Computed values

| Compound | Symmetry | System | Method | Remark | Result |
|---|---|---|---|---|---|
| InBPAs (11-20) surface | P3m1 | 3.7 Å film | revPBE | - | theoretical smallest direct gap 1.171 eV |
| CaBe2Ge2 (100) surface | P4/nmm | 3.9 Å film | LDA | doubtful | density of states within about 0.2 eV of the Fermi level 0.373 states/eV per atom |
| Si2GeSn | P3m1 | (11-20) surface, 6.2 Å film, hydrogen-capped | r²SCAN | - | distance between the film's outermost nuclei other than H 4.208 Å; shortest distance between two atoms other than H 2.356 Å |
| ScInAl2O6 | R3 | neutral antisite In on the Al sublattice (site 2 of 2), 40-atom cell | LDA | - | theoretical widest gap near the Fermi level 3.346 eV; theoretical gap between filled and empty levels 3.346 eV |
| Bi3SbTe6 | Cm | - | HSE03 | - | theoretical smallest direct gap 0.347 eV |
| scheelite-type YAsO4 (001) surface | - | 5.6 Å film | PBEsol | - | electron affinity 3.66 eV |
| MgC2 | I4/mmm | - | PBE | - | theoretical widest gap near the Fermi level 1.767 eV; theoretical gap between filled and empty levels 1.767 eV |
| ordered TaSe1.5S0.5 | P3m1 | neutral antisite S on the Se sublattice (site 3 of 3), 24-atom cell | PBE+D3(BJ) | - | mean outward shift of the defect site's first shell of neighbours -0.031 Å; largest shift of a host atom 0.034 Å |
| KLaTi2O6 | Pmm2 | Na on the K site, 1 in 4 | PBEsol | - | lattice constant a 3.884 Å; lattice constant b 7.800 Å; lattice constant c 3.865 Å; mean distance from the doped site to its 12 nearest neighbours 2.811 Å; change in volume per atom -0.716 % |
| Hg3Zn3Te2SSe3 | P31m | - | PBE | - | highest zone-centre vibration of the computed cell 261.8 cm⁻¹; energy of mixing from HgZnSSe and HgZnTeSe in the P3m1 structure 0.346 meV/atom |
| SnGeSb2Se2Te3 | Cm | - | PBEsol | - | mean distance from Ge to its 6 nearest neighbours 2.909 Å; mean distance from Sn to its 6 nearest neighbours 3.042 Å |
| Zr2Ta3 | R-3m | - | PBEsol | - | theoretical band gap 0.00 eV |